Calculated properties

Formula  Space group  Method  Result
P6₃/mmc TaS₂(0001) deposited on Pm3̄m MgAu(110), fit 3  -  r2SCAN+rVV10  interface separation energy 1.38 J m-2; smallest cross-interface atomic separation 2.46 Å; contact potential 1.85 eV
P-3m1 HfSe2(0001) on Pnnm Bi2O2S(110)  -  r2SCAN+rVV10  interface separation energy 0.311 J m-2; smallest cross-interface atomic separation 3.36 Å; dipole-induced potential shift at the interface 0.438 eV
P6₃/mmc MoS₂(0001) deposited on Fm3̄m HfO₂(111)  -  r2SCAN+rVV10  interface separation energy 0.364 J m-2; smallest cross-interface atomic separation 3.11 Å; dipole-induced potential shift at the interface -0.0514 eV
Hf₁₀NiSnSb₄  I422, tetragonal  r2SCAN  first-step magnesium uptake by weight of starting material 1.5 %
P4₂/nmc HfO₂(100) deposited on P6₃/mmc InSe(0001), fit 2  -  r2SCAN+rVV10  interface separation energy 0.503 J m-2; smallest cross-interface atomic separation 3.00 Å; dipole-induced potential shift at the interface 0.310 eV
Sc₆GaBi  P4/mmm, tetragonal  r2SCAN+rVV10  K0 67 GPa
Ba₂HfTiO₆  Fm3̄m, cubic  r2SCAN  E_f -3.53 eV atom⁻¹
Pnma YAlO₃(100)/Pca2₁ ZrO₂(110) heterojunction  -  r2SCAN+rVV10 with HSE06 band edges  valence-band edge of the film above that of the substrate 0.458 eV; conduction-band edge of the film above that of the substrate 2.31 eV